Calculated properties

formula  symmetry  case  theory  remark  static dielectric constant κ  experiment
GaAlIn2P3As  Cm, No. 8  (010) in-plane biaxial strain of +1%, no out-of-plane cell relaxation  r2SCAN  doubtful  12.3  -
MgSr2S3  P-3m1, No. 164  -  PBEsol  -  13.3  -
TiSi2C3  Pmm2  -  PBEsol  doubtful  16.4  -
Mg2CdSe2Te  Cmc21  -  PBEsol  -  8.6  -
Sr4BaTe5  I4/mmm  -  r2SCAN  -  11.0  -
Ba2CN2Br2  C2/m, No. 12  ε_biax = -1% in the (001) plane  r2SCAN+D4  -  7.5  -
ordered In0.2Al0.8N  I-4m2, No. 119  -  r2SCAN  -  9.0  -
ScGaMgSe2Te2  C2, No. 5  at the lattice parameters of MgGaAlSe2Te2  PBEsol  -  11.6  -
CsSr2O6I  R-3  -  r2SCAN  -  9.0  -
SrPtTeO6  P312  -4.5% biaxial strain in the (0001) plane  r2SCAN+D3(BJ)  -  8.2  -
ordered Sr0.5Ca0.5Te3  P-4, No. 81  -  r2SCAN  doubtful  45.7  -
Zn5MgO6  P-3m1, No. 164  at a pressure of 6 GPa  r2SCAN  -  18.0  -
PbB2HfO6  R-3  -  PBEsol  -  21.6  -
WTiK2N4  I-4, No. 82  -  PBEsol  -  15.5  -
SrNa2Br4  C2/m, No. 12  -  r2SCAN  -  5.8  -
In2Li2S3Se  C2, No. 5  -  r2SCAN  -  7.8  -
ZnKCsSiTe4  I222, No. 23  -  PBEsol  doubtful  10.9  -
Zn2Cu4Si2Se5S3  P1, No. 1  shear strain of +2.25% between the [001] and [100] directions  PBEsol  doubtful  10.9  -
Ca2ZnO3  Pnma  -  PBEsol  -  15.4  -
ZnMg3CdS2Te3  Cm, No. 8  ε_biax = -2.4% in the (001) plane  r2SCAN  -  8.4  -
TaBiO4  I4_1/a, No. 88  -  PBEsol  -  33.9  TaBiO4 (phase not stated): static permittivity 43.5 (ceramic, at microwave frequency)
CdSiBr6  R-3  -  PBEsol  doubtful  16.2  -
tetragonal WCaO4  -  ε_biax = +0.75% in the (001) plane  r2SCAN  -  10.4  unstrained WCaO4 (I41/a): static permittivity 10 (ceramic, microwave frequency, sintered 1150 C)
Sc2MgSiO6  R3, No. 146  -  r2SCAN  -  14.5  -